Computed values

Task: estimate the MACE-MPA-0 (machine-learned potential) result for AuZrPO5 (space group C2/c).
Answer: minimum optical phonon frequency ω_min at the Γ point (imaginary modes negative) -162.9 cm^-1

Task: estimate the DFT (PBEsol) result for K2MgH4 (space group I4/mmm).
Answer: minimum optical phonon frequency ω_min at the Γ point (imaginary modes negative) 112.1 cm^-1, orientationally averaged electronic relative permittivity ε_r,∞ 3.284, isotropically averaged refractive index n(λ → ∞) 1.812 and optical anisotropy Δn (n_e − n_o) -0.031

Q: What does DFT (PBEsol) give for Ba2IrNiO6 (space group Fm-3m, No. 225) (remark: doubtful)?
A: The minimum optical phonon frequency ω_min at the Γ point (imaginary modes negative) is 118.1 cm^-1.

Q: What does PET-OMat-S (machine-learned potential) give for NbMoRuNi (space group F-43m)?
A: The minimum optical phonon frequency ω_min at the Γ point (imaginary modes negative) is 123.6 cm^-1.

Q: What does DFT (r2SCAN) give for YRh2B2C (space group I4/mmm) (at 10 GPa)?
A: The minimum optical phonon frequency ω_min at the Γ point (imaginary modes negative) is 114.5 cm^-1.

Q: What does MACE-MPA-0 (machine-learned potential) give for MnFeNi4 (space group Pmmm, No. 47)?
A: The minimum optical phonon frequency ω_min at the Γ point (imaginary modes negative) is 92.36 cm^-1.

Q: What does DFT-LDA give for GaSb (-1.6% equibiaxial strain in (001))?
A: The minimum optical phonon frequency ω_min at the Γ point (imaginary modes negative) is 235.8 cm^-1.

Q: What does SevenNet-0 (machine-learned potential) give for Na2ScTiSe4 (space group P2/m)?
A: The minimum optical phonon frequency ω_min at the Γ point (imaginary modes negative) is 51.51 cm^-1.

Task: estimate the PET-OMat-S (machine-learned potential) result for PbCrS2 (space group P4/nmm, No. 129).
Answer: minimum optical phonon frequency ω_min at the Γ point (imaginary modes negative) -82.88 cm^-1

Task: estimate the DFT-LDA result for Ir2CdGa (space group Fm-3m).
Answer: minimum optical phonon frequency ω_min at the Γ point (imaginary modes negative) 125.2 cm^-1

Task: estimate the WC result for NbLi7 (space group Fm-3m, No. 225).
Answer: minimum optical phonon frequency ω_min at the Γ point (imaginary modes negative) 42.86 cm^-1

Q: What does SevenNet-l3i5 (machine-learned potential) give for Cs3KRb2O6 (space group Imm2, No. 44)?
A: The minimum optical phonon frequency ω_min at the Γ point (imaginary modes negative) is 33.74 cm^-1.